Computed values

## La4GeAs2 (I-42d)
r2SCAN+rVV10 results
density of states within about 0.4 eV of the Fermi level: 0.789 states/eV per atom

## Ba4LaSn3O12 (Im-3m)
HISS results
density of states within about 0.4 eV of the Fermi level: 0.599 states/eV per atom